DFT results

Crystal	Symmetry	Functional	Remark	Result
In2O3	C2/m	DFT-PBEsol	-	hole effective mass (harmonic mean over directions) 1.179 m_e
Hf5SSe9	Cm	rev-vdW-DF2	-	hole effective mass (harmonic mean over directions) 0.297 m_e
NaAcPb2Se3S	Imm2	DFT-PBEsol	-	hole effective mass (harmonic mean over directions) 0.271 m_e; NaAcPb₂S₄–NaAcPb₂Se₄ mixing energy (I-4m2 endmembers as reference) 0.467 meV per atom
MgPtO₃	R3c	DFT-PBEsol	-	hole effective mass (harmonic mean over directions) 1.659 m_e; modulus of rigidity (Hill average) 88.75 GPa; E_VRH 231.8 GPa; elastic tensor component C11 309.6 GPa; elastic tensor component C12 144.3 GPa
ZrSiO₄ (zirconium(IV) silicate)	C2/c	DFT (r2SCAN)	-	hole effective mass (harmonic mean over directions) 1.571 m_e
CrPS₃Te	C2/m	hybrid DFT (HSE06)	-	hole effective mass (harmonic mean over directions) 0.793 m_e; largest on-site spin moment 3.001 μB
Ba₂MgS₂I₂	I4/mmm	TM	-	hole effective mass (harmonic mean over directions) 0.894 m_e
Cs₂Rb₂K₄PdPt₃Te₈	P1	DFT (r2SCAN)	doubtful	hole effective mass (harmonic mean over directions) 1.093 m_e
ordered Mg₀.₂₅Hg₀.₂₅Zn₀.₅Te	P3m1	SCAN+rVV10	-	hole effective mass (harmonic mean over directions) 0.170 m_e
K2HgCl4	C2/m	SCAN+rVV10	doubtful	hole effective mass (harmonic mean over directions) 1.737 m_e
LaYCu₂S₂Te₂	Pc	r²SCAN+SOC	-	hole effective mass (harmonic mean over directions) 0.361 m_e; YCuSTe–LaCuSTe mixing energy (P21/c endmembers as reference) 7.189 meV per atom
ordered SrSnSe₀.₅S₁.₅	Cm	AM05	-	hole effective mass (harmonic mean over directions) 0.124 m_e